| Crystal | Symmetry | Method | Remark | Alloy formation enthalpy from the Fm-3m parent compounds Ba2TiSnO6 and Ca2TiSnO6 [meV per atom] |
|---|---|---|---|---|
| Ba1 Ca1 O6 Sn1 Ti1 | #216 | DFT (r2SCAN) | doubtful: the cell and its end members may not have kept one structure | 14.59 |